DFT results

Calculations on a single germanium impurity atom in cubic wolfram (Im-3m) with r2SCAN yield a solution energy of Ge on the W site of 1.19 eV, a solution energy of Ge on the W site at saturation of 1.19 eV and a Ge_W defect relaxation volume ΔV_rel of -1.5 Å^3.